With r²SCAN, we obtain for SrCaF$_4$ (space group P4/mmm) a first-order pressure coefficient of the electronic gap of 59.9 meV/GPa, a calculated dE_g/d ln V of -4.85 eV, a calculated derivative of the smallest direct gap with respect to ln V of -5.01 eV and an inverse volume compressibility of 81.0 GPa.
With r2SCAN shifted to the HSE06 gap, we obtain for Li$_3$Dy$_2$ErS$_6$ (space group C2/m) a RI (λ = 589 nm, ⊥ ab plane) of 2.36, a refractive index n$_a$ at 589 nm of 2.48 and a n$_b$(589 nm) of 2.48.
With r²SCAN, we obtain for Sc$_3$Ni$_4$Al$_2$ (space group C2/m) a plasma energy of 3.70 eV, an rms electron group velocity at E$_F$ of 3.66 ×10⁵ m/s, a resistivity–mean free path product (ρλ) of 14.6 ×10⁻¹⁶ Ω m², a ħω_p,min of 2.67 eV, an ω$_p$,max of 4.84 eV and a resistivity scaling figure of merit ρλ for the best axis of 9.34 ×10⁻¹⁶ Ω m².
With r²SCAN, we obtain for Rh$_2$IrAl (space group I4/mmm) a volume of 13.8 Å^3/atom.